- single O atom adsorbed on Ir(111) with 1.9 preadsorbed hexafluoroacetylacetonate ligands per nm², 1.61 nm² cell, hfac: hexafluoroacetylacetonate: rev-vdW-DF2 (remark: this method missed its lab check on clean surfaces) formation energy (against H2O(g) and H2(g)) 0.58 eV
- interstitial fluorine in low-density amorphous InGaZnO4 (5.24 g/cm³), site where it relaxes to a fluoride ion in charge state -1, F coordinated to two In atoms at 2.16 and 2.18 Å, E_F at the CBM, relative to ½F2: HISS (remark: a learned potential made the glass; not checked against measurements; one site in one model) formation energy (charge -1) -3.93 eV